Simulation summary

According to PBE, PtNiAl3 (P3m1) (-0.8% uniaxial strain along [1-100]) has a mean transverse strain of 0.217 %.
According to PBE, KNaCl2 (P-3m1) has a static dielectric constant of 6.3.
At the LDA level, orthorhombic GaAlNBi (Pmm2, orthorhombic) (remark: doubtful: it includes the strain energy of another functional's geometry) shows a formation energy of -0.20 eV per atom.
According to r2SCAN, monoclinic CoNi2RuSi4 (Pm, monoclinic) (under an applied pressure of 6 GPa) has a magnetic moment of 0.07 μB per atom.